Calculated properties

## gas-phase dissociation SeMe(iPr)⁺ → Se(iPr) + CH3⁺
ωB97M-V//ωB97X-D3(BJ) results
remark: not checked against measurements
dissociation energy D_0: 4.35 eV